Calculated properties

YMoN3 (Pmc21) | PBEsol | speed of sound (shear waves, polycrystal) 3.500 km/s | Debye temperature from elastic constants 499.0 K
RuPdGaAl (Pmmm), Hg substituting for Ga, 1 in 8 | MACE-MPA-0 (machine-learned potential) | substitution energy E_sub 2.01 eV
BaRh6Ge4 (P-6m2), neutral rhodium antisite on the germanium site (9-fold site), 33-atom cell, from the pure elements | r²SCAN+D3(BJ)-ATM | formation enthalpy 4.06 eV
Ti2VSi2(100) surface (P4/mbm), 6.4 Å film | r2SCAN | net spin moment 0.58 μ_B/atom
Pt2Ni(001) surface (I4/mmm), 22.0 Å film | r2SCAN | workfunction 5.48 eV
AuCu2Sn3 (P-3m1), (10-10) surface, 7.3 Å film | HSE12s | computed energy band gap 0.00 eV
Hf2PdGe2(100) surface (P4/mbm), 13.1 Å film | LDA | workfunction 3.87 eV
BaMgO2(100) surface (P4/nmm), 9.8 Å film | PBEsol | ionisation energy 4.11 eV
Ca2PtP(010) surface (Amm2), 6.4 Å film | LDA (remark: doubtful: it includes the strain energy of another functional's geometry) | E_surf 1.13 J/m²
K3NbO2S2 (Fmm2), (110) surface, 10.3 Å film | HISS (remark: doubtful: it includes the strain energy of another functional's geometry) | E_surf 0.29 J/m²
SrLa3Ti4O12 (Pmm2) | HSE06 | mean density of states in a window of roughly ±0.4 eV centred on E_F 0.299 states/eV per atom
Rh4InSe8(001) surface (F-43m), 10.5 Å film | r2SCAN | mean density of states in a window of roughly ±0.2 eV centred on E_F 0.510 states/eV per atom
Nb2W2Mo(010) surface (Fmm2), 6.8 Å film | BEEF-vdW | mean density of states in a window of roughly ±0.2 eV centred on E_F 1.044 states/eV per atom
Hf2InN (P63/mmc), zirconium atom occupying a hafnium lattice site, 1 in 16 | PET-OMAD-S (machine-learned potential) | substitution energy E_sub -0.23 eV
Sc2Ni2Si(100) surface (Immm), 7.8 Å film | PBEsol | mean density of states in a window of roughly ±0.2 eV centred on E_F 0.790 states/eV per atom
Zr5NiSb3 (P63/mcm), cobalt atom occupying a nickel lattice site, 25% Co | LDA | mean density of states in a window of roughly ±0.4 eV centred on E_F 0.700 states/eV per atom
CsNaTiO3 (Cmcm), sulfur atom occupying an oxygen lattice site (6-fold site), 1 in 18 | HSE06 | substitution energy E_sub 2.48 eV
Ag5Zn2Ga4(100) surface (C2/m), 9.2 Å film | BEEF-vdW (remark: doubtful: it includes the strain energy of another functional's geometry) | E_surf 0.77 J/m²
MoSTe (Pnma), antimony atom occupying a sulfur lattice site, 1 in 8 | PET-OMat-S+D3(BJ) (machine-learned potential) | substitution energy E_sub 2.04 eV
ZrScPd16 (C2/m) | HSE06 | computed energy band gap 0.00 eV
SrRuSn3(100) surface (I4mm), 9.6 Å film | r²SCAN+SOC | workfunction 3.89 eV
Li2CaPbCl6 (R3), neutral lead antisite on the lithium site (site 2 of 2), 30-atom cell | HSE06 | mean outward displacement of first-shell atoms from the defect site 0.240 angstrom | maximum host-atom displacement 0.717 angstrom
NbMo3(0001) surface (R-3m), 4.6 Å film | PBEsol | computed energy band gap 0.00 eV
CrPt2Al4 (C2/m) | MS-B86bl | mean density of states in a window of roughly ±0.4 eV centred on E_F 0.192 states/eV per atom | largest local spin magnetic moment μ_spin 3.082 μB